DFT results

Within rev-vdW-DF2, the band of the O-H stretch of hydrogen-bonded OH bonded to Si (one mode per cell) at the reacting site before the step O-HfCl3* + glycol → O-HfCl2(OCH2CH2OH)* + HCl (earlier: HfCl4 binds at O-H and loses Cl as HCl) on α-cristobalite SiO2(101) with 4.9 single silanols per nm² (1.6 nm² cell) is found to have an average bond length for the stretching mode of 0.981 Å. The band of the symmetric Sn-H stretch of SnH3 bonded to Ge (one mode per cell) at the reacting site after the step SnH4(g) → SnH3* + H* (at neighbouring atoms of two dimers in one row (bare Ge and bare Ge)) on clean, 2×1-reconstructed (001) face of silicon (slab model with a cell area of 2.4 nm²) was studied in r2SCAN+rVV10 (remark: the product may have lower forms), where its average bond length for the stretching mode equals 1.711 Å and its Cartesian IFC between the bonded atoms in the bond direction equals 12.6 eV/Å².